Computed values

LAK predicts that TaW3 (space group Immm) (+3% biaxial strain in the (100) plane) has a density of states within about 0.2 eV of the Fermi level of 0.391 states/eV per atom and a mean Fermi velocity of 6.896 10⁵ m/s.
SevenNet-0 (machine-learned potential) predicts that CuV2Ge (space group Ama2, orthorhombic) (remark: without LO-TO splitting) has a highest zone-center phonon frequency of 292 cm⁻¹.
SevenNet-0 (machine-learned potential) gives PbHgCu2SeTe3 (space group Cm, monoclinic) (remark: without LO-TO splitting) a highest zone-center phonon frequency of 191 cm⁻¹.
PET-OMAD-S (machine-learned potential) gives Al2CuCo (space group I4/mmm, tetragonal) ([110] axis strained uniaxially by +2%) a volume of 12.0 Å³ per atom.
PBEsol predicts that 4H-silicon carbide (initial symmetry P63mc, configuration 1) has an energy relative to the R3m structure of -0.99 meV/atom.
non-SCC DFTB+LJ (tight binding) gives C24H22N2O4 (space group P-1) a mean electron effective mass of 4.86 electron masses.
HSE06 predicts that Ca4N2ClI (space group R-3m, rhombohedral) has a formation energy of -1.44 eV per atom.
PBEsol predicts that PbTaCa2O6 (space group R3, rhombohedral) (remark: doubtful: the average over energy may be far from the value at the Fermi level itself, and can even change the other way) has a density of states within about 0.2 eV of the Fermi level of 0.362 states/eV per atom.